Q: What does r2SCAN meta-GGA give for Cr (Im-3m) (+4.5% shear strain between [001] and [110]) (remark: doubtful)?
A: The τ is 4.541 GPa.

Q: What does r2SCAN meta-GGA give for Cu4Pt5Mo (P4/mmm)?
A: The density ρ is 15.95 g/cm^3, the mean distance to the closest neighbouring atom is 2.648 Å, the unit-cell edge length a is 2.762 Å, the cell length c is 18.08 Å and the mean distance d_avg of the 12 nearest atoms from the Mo site is 2.745 Å.

Task: estimate the RPA@PBEsol result for Co5Cr (P-62m) (remark: doubtful: it includes the strain energy of another functional's geometry).
Answer: formation energy per atom 0.04 eV/atom

Task: estimate the rVV10 result for XeC2O4F2 (C2/m) (at 0.5 GPa).
Answer: frequency of the lowest Γ-point optical mode (negative values denote imaginary frequencies) 62.05 1/cm